Computed values

Compound; Symmetry; System; Method; Remark; Result
intermetallic Ti5In; Amm2; -; PBEsol; -; "average DOS within approximately ±0.2 eV of the Fermi level 1.235 states/eV per atom; polycrystalline shear modulus in the Voigt-Reuss-Hill approximation 27.29 GPa; polycrystalline Young's modulus (Hill) 75.94 GPa; Poisson's ratio ν_H in the Hill approximation 0.391; aggregate compressional wave velocity V_P 5.208 km/s; speed of sound (shear waves, polycrystal) 2.201 km/s"
Cu2InAlS3Se; P1; Mn replacing Cu (site 1 of 2), 1-in-8 replacement; r2SCAN+rVV10; -; ΔE_sub 0.3 eV
intermetallic Sr2LaCu9; C2/m; Li replacing Cu (site 3 of 3), 1-in-27 replacement; PBEsol; -; ΔE_sub 0.2 eV
hexagonal Fe3Ge; -; (10-11) surface, slab thickness = 15.1 Å; PBEsol; -; "average DOS within approximately ±0.2 eV of the Fermi level 0.830 states/eV per atom; spin polarization near E_F -24.18 %; maximum local spin moment 2.432 μ_B"
intermetallic W2Pt4Ni3; C2/m; (0 0 1) surface, slab thickness = 15.1 Å; r2SCAN; -; surface energy 2.5 J/m²
nickel dioxide; P63mc; sheet, 4 ML; HSEsol; -; calculated electronic band gap 2.7 eV
intermetallic W2RhAl5; P4/mmm; neutral Al vacancy (next to 8 Al and 4 W), 32 atoms per supercell; MS-PBEl; -; average DOS within approximately ±0.4 eV of the Fermi level 0.664 states/eV per atom
NbMo3S7Se; Cm; -; LDA; -; average DOS within approximately ±0.4 eV of the Fermi level 0.307 states/eV per atom
intermetallic RhNiCuZn; F-43m; (1 1 0) surface, slab thickness = 10.2 Å; v2-sregTM; -; average DOS within approximately ±0.2 eV of the Fermi level 1.276 states/eV per atom
calcium iron tantalum oxide CaFeTaO5; C2/c; neutral O vacancy (site 1 of 3), 32 atoms per supercell; PBEsol; -; "reflectance at 589 nm 18.20 %; refractive index at a wavelength of 589 nm 2.460; optical constant k at λ = 589 nm 0.242; refractive index at a wavelength of 193 nm 1.893; optical constant k at λ = 193 nm 1.083"
zirconium nickel silicide ZrNi2Si2; I4/mmm; As replacing Ni, 1-in-10 replacement; r2SCAN; -; ΔE_sub 2.9 eV
tribarium silicate; I4/mcm; Ni replacing Si, 1-in-4 replacement; PBEsol; -; "calculated largest energy gap near the Fermi level 2.482 eV; calculated energy gap between occupied and unoccupied states 0.000 eV"
beryllium mercury sulfide BeHg3S4; P-43m; -; SCAN; -; median of the optical transition energies 4.581 eV
InGaSeTe; P3m1; sheet, layer number N = 1; r2SCAN+D3(BJ); doubtful; conduction band minimum below the vacuum level 4.6 eV
Bi3SbTe2; C2/c; (0 1 0) surface, slab thickness = 13.9 Å; PBEsol; -; "mean nearest-neighbor separation 3.010 Å; z_max − z_min of the slab's atomic positions 11.88 Å; shortest interatomic distance d_min 2.941 Å"
CsSrBi; P4/nmm; In substituting for Sr, 1 in 8; RS-DDH; doubtful; "calculated largest energy gap near the Fermi level 0.406 eV; net spin magnetization integrated over the cell 1 μ_B"